Computed values

bixbyite In2O3 (space group Ia-3), Mo on In's site, C2-symmetric In site, charge +2, 1 unpaired electron, no free-carrier scattering, 1e20 defects/cm³ / PBEsol (partly with r²SCAN force constants) + T-matrix and Boltzmann transport (remark: the same calculation in r2SCAN missed its lab check on dopants that give free carriers; the defect's scattering is probably a little low; leaves out scattering by the defect's spin or reorientation; the force constants are rough; sensitive to a small gap between the defect's levels) / ⟨τph-def⁻¹⟩ at 0.5 THz (IFC perturbation only): 0.038 ns⁻¹ / ⟨τph-def⁻¹⟩ at 1 THz (IFC perturbation only): 0.60 ns⁻¹ / ⟨τph-def⁻¹⟩ at 1.5 THz (IFC perturbation only): 3.1 ns⁻¹ / ⟨τph-def⁻¹⟩ at 2 THz (IFC perturbation only): 12 ns⁻¹ / ⟨τph-def⁻¹⟩ at 3 THz (IFC perturbation only): 75 ns⁻¹ / ⟨τph-def⁻¹⟩ at 4 THz (IFC perturbation only): 76 ns⁻¹
zinc-blende ZnSe, antimony replacing selenium, N_defect = 1e20 cm^-3, charge state -1, free-carrier scattering omitted / HSE06 (partly with r²SCAN force constants) + T-matrix and Boltzmann transport (remark: the same calculation in r2SCAN missed its lab check on dopants that give free carriers; the defect's scattering is probably a little low; the change in the bonds probably reaches beyond the atoms calculated) / ⟨τph-def⁻¹⟩ at 0.5 THz (IFC perturbation only): 0.011 ns⁻¹ / ⟨τph-def⁻¹⟩ at 1 THz (IFC perturbation only): 0.24 ns⁻¹ / ⟨τph-def⁻¹⟩ at 1.5 THz (IFC perturbation only): 3.5 ns⁻¹ / ⟨τph-def⁻¹⟩ at 2 THz (IFC perturbation only): 31 ns⁻¹ / ⟨τph-def⁻¹⟩ at 3 THz (IFC perturbation only): 29 ns⁻¹
monoclinic ZrO2 (space group P2_1/c, monoclinic), hydrogen replacing oxygen, threefold-coordinated O site, -1 charge state, free-carrier scattering neglected, defect concentration 1×10²⁰ cm⁻³ / HSE06 (partly with r²SCAN force constants) + T-matrix and Boltzmann transport (remark: the same calculation in r2SCAN missed its lab check on dopants that give free carriers; the defect's scattering is probably a little low; the change in the bonds probably reaches beyond the atoms calculated; the host's anharmonic force constants fit less well than usual) / ⟨τph-def⁻¹⟩ at 1.5 THz (IFC perturbation only): 2.7 ns⁻¹ / ⟨τph-def⁻¹⟩ at 2 THz (IFC perturbation only): 12 ns⁻¹ / ⟨τph-def⁻¹⟩ at 3 THz (IFC perturbation only): 86 ns⁻¹ / ⟨τph-def⁻¹⟩ at 4 THz (IFC perturbation only): 98 ns⁻¹ / ⟨τph-def⁻¹⟩ at 6 THz (IFC perturbation only): 100 ns⁻¹ / ⟨τph-def⁻¹⟩ at 8 THz (IFC perturbation only): 120 ns⁻¹
zinc-blende AlP (space group F-43m), Cr on Al's site, charge +1, 2 unpaired electrons, no free-carrier scattering, 1e20 defects/cm³ / HSE06 (partly with r²SCAN force constants) + T-matrix and Boltzmann transport (remark: the same calculation in r2SCAN missed its lab check on dopants that give free carriers; the defect's scattering is probably a little low; leaves out scattering by the defect's spin or reorientation) / ⟨τph-def⁻¹⟩ at 1 THz (IFC perturbation only): 0.064 ns⁻¹ / ⟨τph-def⁻¹⟩ at 1.5 THz (IFC perturbation only): 0.35 ns⁻¹ / ⟨τph-def⁻¹⟩ at 2 THz (IFC perturbation only): 1.2 ns⁻¹ / ⟨τph-def⁻¹⟩ at 3 THz (IFC perturbation only): 7.3 ns⁻¹ / ⟨τph-def⁻¹⟩ at 4 THz (IFC perturbation only): 36 ns⁻¹ / ⟨τph-def⁻¹⟩ at 6 THz (IFC perturbation only): 49 ns⁻¹